First-principles data

When an O atom (of a hydroxyl; neighbours In at 2.22 Å (which has 6 O), In at 2.24 Å (3 O), Zn at 2.24 Å (5 O); H at 0.967 Å; 0.97 Å from the defect) at interstitial H (charge -1; as a hydroxyl; nearest metals Zn at 2.5 Å, In at 2.5 Å, In at 2.7 Å, Zn at 2.7 Å and Zn at 2.8 Å) in melt-quenched amorphous InGaZnO4 (quench rate 270 K/ps) is calculated with HSE06 ΔSCF on r2SCAN geometries (remark: a learned potential made the glass; the structure isn't a minimum in HSE06; it may ionize in a larger cell; metals trap two of the electrons, and in HSE06 such forms are almost never as stable as charge +1; includes a lasting rearrangement of the glass; without the cell's charged background, about 0.2 eV higher per unit of positive charge), the O 1s core-level binding energy shift relative to the O average in the defect-free film is 1.03 eV.